First-principles data

We ran r2SCAN on CoPtF6 [R-3] (-0.8% biaxial strain in the (10-10) plane) (remark: doubtful: two programs disagree under PBEsol) and found that its calculated electronic band gap is 1.37 eV.

When CoPt$_{3}$Si$_{8}$ [Pm$\bar{3}$m] is calculated with PBEsol, the B$_{0}$ is 175 GPa.

When Ba2CuAl7 [P-4m2] is calculated with LDA (remark: doubtful), the DOS near E$_{F}$ (about ±0.2 eV) is 0.365 states/eV per atom.

When Rb$_{2}$SnHg$_{2}$Te$_{4}$ [C2/m] is calculated with PBEsol (remark: without LO-TO splitting), the maximum zone-center phonon frequency (no LO-TO splitting) is 140 cm-1.

We ran PBEsol on Pb$_{5}$C$_{2}$Ge$_{2}$Sn [R3m] (remark: without LO-TO splitting) and found that its maximum zone-center phonon frequency (no LO-TO splitting) is 507 cm-1.

When LaF2I [R-3m] is calculated with rVV10, the V/N is 22.5 A^3/atom.

When SrPb$_{2}$SnTe$_{4}$ [P2/m] is calculated with r2SCAN, the avg. NN distance at the Sr site (6 neighbors) is 3.299 Å.

We ran PBEsol on Rb2CrCl4 [I4/mmm] and found that its ΔH$_{f}$ is -1.60 eV/atom.

When Cu$_{2}$VS$_{4}$ [P$\bar{4}$2m] is calculated with optB88-vdW, the B$_{0}$ is 28 GPa.

When YRu$_{2}$P$_{2}$ [I4/mmm] is calculated with r2SCAN (remark: without LO-TO splitting), the maximum zone-center phonon frequency (no LO-TO splitting) is 415 cm-1.

We ran PBEsol on RhCu2In [I-4m2] and found that its C$_{13}$ is 150.2 GPa, its C$_{33}$ is 202.8 GPa, its C$_{44}$ is 73.09 GPa, its directionally averaged bare plasma frequency is 6.030 eV, its Drude plasma frequency for light polarized in the basal plane is 5.151 eV and its ω$_{p}$ ∥ c is 7.484 eV.

We ran r2SCAN on TaNi6Tl [P4/mmm] and found that its ΔH$_{f}$ is -0.09 eV/atom.

We ran r²SCAN+D3(BJ) on Al4TeSeS2 [R3m] (at 4 GPa) and found that its lattice parameter along the a axis is 3.665 Å, its cell parameter along the c axis is 46.40 Å, its crystal density is 3.494 g/cm^3, its avg. NN distance r$_{NN}$ is 2.400 Å, its shortest Se nearest-neighbour distance is 2.408 Å and its longest Se–X distance (X = first-shell neighbor) is 2.408 Å.

When LaIrSiP [P4/nmm] is calculated with HSE06, the calculated electronic band gap is 0.00 eV.

We ran HSE06 on HfNb$_{3}$N$_{4}$ [I4/mmm] and found that its calculated electronic band gap is 0.00 eV.

We ran PET-OMAD-S (machine-learned potential) on Au$_{2}$PbSb$_{2}$ [C2/m] and found that its V/N is 24.6 A^3/atom.

We ran GFN1-xTB (tight binding) on hcp iridium and found that its lowest zone-center optical phonon frequency (negative if imaginary) is 62.55 cm-1.

When ordered Mg$_{0.2}$Hg$_{0.8}$O [I4/m] is calculated with r2SCAN, the V/N is 13.7 A^3/atom.

We ran HSE06 on GaAl2As3 [C2221] (on the lattice of GaAl2P3) and found that its calculated lowest direct band-gap energy E$_{dir}$ is 1.897 eV.

When L12 VPt$_{3}$ (+3% uniaxial strain along [001], other dimensions held) is calculated with PBEsol (remark: without LO-TO splitting), the maximum zone-center phonon frequency (no LO-TO splitting) is 175 cm-1.

When Pd$_{3}$In [Pm$\bar{3}$m] (+1.6% uniaxial strain along [110]) is calculated with r2SCAN (remark: without LO-TO splitting), the maximum zone-center phonon frequency (no LO-TO splitting) is 197 cm-1.

When Cd3Al3Bi3SeS2 [Cm] is calculated with PBEsol, the Voigt–Reuss–Hill shear modulus is 19.21 GPa, the isotropic Young's modulus in the Voigt–Reuss–Hill (VRH) scheme is 50.74 GPa, the Voigt-Reuss-Hill Poisson ratio ν$_{VRH}$ is 0.321, the longitudinal sound velocity v$_{l}$ (polycrystalline) is 3.566 km/s, the transverse elastic wave velocity in the polycrystal is 1.832 km/s and the θ$_{D}$ from elastic constants is 199.4 K.

We ran PBEsol on YScW$_{10}$ [C2/m] and found that its longitudinal sound velocity v$_{l}$ (polycrystalline) is 4.787 km/s, its transverse elastic wave velocity in the polycrystal is 2.522 km/s and its θ$_{D}$ from elastic constants is 329.9 K.

We ran HISS on KLiCdO2 [C2/m] and found that its calculated electronic band gap is 3.31 eV.